Calculated properties

According to r2SCAN on HSE06 geometries, Sr on Zr's site next to a vacancy of O in monoclinic ZrO2 (P21/c) (charge -1, spin 1/2, on the O site with 3 Zr at a mean 2.09 Å, about C1 symmetry, nucleus: Zr with 6 O at 2.07 to 2.18 Å, with the most spin) (remark: hardly checked against measurements for such a metal; much of the isotropic part may be the PAW potential's error; the isotropic part is numerically unsure by about 3 MHz; the orbital term is left out, and may be large; the isotropic part lacks core polarization; in a test radical the isotropic part was over 25% off the all-electron value) has a ⁹¹Zr Fermi contact term A_iso of -112 MHz.